First-principles data

When the gas-phase dissociation TiMeF → TiF + CH3 is calculated with r2SCAN-D4//ωB97X-D3(BJ) (remark: not checked against measurements), the bond dissociation energy at 0 K is 2.61 eV.
We ran ωB97M-V//r2SCAN+rVV10 on the reaction AlH3* → Al vacancy + AlH3(g) at a top Al atom (originally bonded to 5 F) on α-AlF3(11-20) (1.39 nm² cell) (remark: not checked against measurements; a state may be metastable) and found that its desorption energy of the etch product is 2.91 eV.